formula, case, theory, remark, result
"aqueous cleavage of the Sn-O bond of Sn(OH)3-OGa(OH)2(H2O) (a cluster model of an oxide of In, Ga, Zn or Sn, such as IGZO or ITO) by HCl", "3 extra explicit H2O, [etchant] = 1 M (pre-associated), not the lowest path found, metal first coordinates the incoming group", LC-ωPBE-D3(BJ)/SMD//B3LYP-D4, "this method missed its lab check; the metal has fewer neighbors than in many solids, so may react far more easily than its film; the metal may hold too few waters; ωB97M-V's barriers on metals are below measured ones; forms with a further bridge, which can be much lower, were left out", Gibbs energy barrier at 25 °C (largest rise from the reactants or any minimum reached first) 48.8 kJ/mol
polar orthorhombic (Pca21) Hf0.5Zr0.5O2 with Sr on 6.25% of the cation sites and compensating vacancies on 3.12% of the O sites, "one Hf15Zr15Sr2O62 quasi-random supercell as a single-domain (111) film, equibiaxial strain of 0%, Voigt axes set with 1 on the long axis and 3 on the polarization vector counted from the fluorite structure", r2SCAN, not checked against measurements, elastic constant C44 85 GPa; elastic constant C55 72 GPa; elastic constant C66 100 GPa
nitrided SiO2 film on a 4H-SiC(11-20) substrate, "model's 8 Si atoms bonded to two N, one C and one O in the 4H-SiC in a stack", PBEsol on HSE06 geometries, atoms' shifts narrowly missed their lab check; one small model of the interface; the frozen core made Si's shifts 12% too large in test molecules, mean initial-state Si 2p binding-energy shift (relative to the mean line inside the 4H-SiC) 0.73 eV; lowest initial-state Si 2p binding-energy shift (relative to the mean line inside the 4H-SiC) 0.57 eV; highest initial-state Si 2p binding-energy shift (relative to the mean line inside the 4H-SiC) 1.00 eV
gas-phase dissociation C2F5CH=CH2 → CH2CHCF2 + CF3, "parent molecule: 3,3,4,4,4-pentafluoro-1-butene", B2GP-PLYP-D3(BJ)//ωB97X-D3(BJ), not checked against measurements, bond dissociation energy at 0 K 3.50 eV
the 180° domain wall on (100) in polar orthorhombic (Pca21) HfO2, "with the tetragonal pattern kept and the polar layers shifted by half a cell, strained across the polar axis by 0% along a and -3% along b", r²SCAN+rVV10, -, mean bond length of Hf (inside a domain) 2.131 Å; mean bond length of Hf (at the wall) 2.140 Å; mean bond length of Hf (at the moving wall's transition state) 2.124 Å
bare (100) face of TiN, "reaction [C4H10O3Si]H* + Ru(EtCp)2 → [C4H10O3Si]Ru(EtCp)* + EtCpH (Ru(EtCp)2 = bis(ethylcyclopentadienyl)ruthenium) at a full inhibitor layer of butyltrihydroxysilane (bound by Si(nBu)(OH)3 → SiC4H11O3* + ½ H2; 5.6 per nm²), lateral cell area: 1.78 nm²", r²SCAN+rVV10, "not checked against measurements; from a constrained structure, not a true saddle; its electronic state is in doubt", activation barrier (from the adsorbed state) 8.81 eV
low-density a-InGaZnO4 (ρ = 5.53 g/cm³), "Ga atom (bonded to 5 O; 3.71 Å from the defect) at an O vacancy (charge +2; the missing O was bonded to 1 Ga and 3 Zn; nearest metals Ga at 2.3 Å, Zn at 2.6 Å, Zn at 3.1 Å, Zn at 3.5 Å and Ga at 3.6 Å)", r2SCAN, such values missed their lab check; a learned potential made the glass, quadrupole coupling C_Q of ⁷¹Ga -11.2 MHz; field-gradient asymmetry η 0.39
H-terminated Si(110) (one H per surface Si atom), "band of the bend of SiH bonded to three Si (8 modes per cell) at the reacting site after the step Si-H* + MoO2Cl2 → Si-MoO2Cl* + HCl, lateral cell size 1.3 nm²", PBEsol, not checked against measurements; a dipole slope is far from the other methods'; the product may have lower forms, "infrared intensity (per cell, field normal to the surface) 2.9 km/mol"